When IrRuCo8 in P3m1 is calculated with SevenNet-0 (machine-learned potential), the elastic constant C44 is 39.03 GPa, the Poisson's ratio (Hill average) is 0.386, the longitudinal speed of sound in a polycrystal is 5.299 km/s, the transverse speed of sound in a polycrystal is 2.284 km/s and the elastic Debye temperature is 337.7 K. We ran GGA-PBEsol on Ga3AlSb2As2 in R3m and found that its elastic constant C44 is 30.60 GPa, its Poisson's ratio (Hill average) is 0.260, its Vickers hardness (empirical estimate) is 5.131 GPa, its longitudinal speed of sound in a polycrystal is 4.536 km/s, its transverse speed of sound in a polycrystal is 2.585 km/s and its elastic Debye temperature is 289.9 K.